Calculated properties

tetragonal MgLi<sub>2</sub>SiS<sub>4</sub> (I-4), +2% (001) biaxial strain, out-of-plane dimension fixed
functional: HSE06
mean nearest-neighbour distance: 2.271 Å
shortest Si–X distance (X in the first shell): 2.137 Å
largest Si–ligand distance in the first coordination shell: 2.137 Å

CoNi3Pd4 (R3m), on the lattice of CoNi3Cu4
functional: r2SCAN
mean nearest-neighbour distance: 2.443 Å
mean Pd-site bond distance (CN = 12): 2.522 Å